Simulation summary

elpasolite YNaRb₂F₆
functional: PBE
m_e*: 0.52 m_0

AlInMgO₄ (R3m), under 3 GPa
functional: PBEsol
m_e*: 0.31 m_0

NbInBa₄O₈ (C2/m), under 6 GPa
functional: GLLB-SC
remark: doubtful
m_e*: 2.00 m_0

ScGe2SbTe5 (P3m1)
functional: LDA
remark: doubtful: the gap is so narrow that the bands may be inverted
m_e*: 0.45 m_0

AlGa₃In₄N₈ (P-4), (001) plane strained biaxially by +2%
functional: PBEsol
m_e*: 0.07 m_0

β-SiC, under uniaxial strain of +3% in the [110] direction
functional: GFN1-xTB (tight binding)
m_e*: 0.44 m_0
measured: unstrained SiC (zincblende, F-43m): electron mass = 0.31 m_e

famatinite AlGa₃As₄
functional: rev-vdW-DF2
m_e*: 0.04 m_0

SbSI (Pnma), +2% biaxial strain in the (001) plane
functional: PBE+D3(BJ)
m_e*: 0.32 m_0

Nb₂O₅ (Pmm2), (010) plane strained biaxially by -0.5%
functional: LDA
m_e*: 0.53 m_0
measured: unstrained Nb2O5 (phase not stated): electron mass = 3 m_e (density-of-states)

NbVTa₂O₁₀ (Amm2), under 5 GPa
functional: MS2
remark: doubtful
m_e*: 1.38 m_0

K₄Cl₃Br (R-3m)
functional: r2SCAN
m_e*: 0.43 m_0

MgZn2O3 (P3m1)
functional: rSCAN
m_e*: 0.25 m_0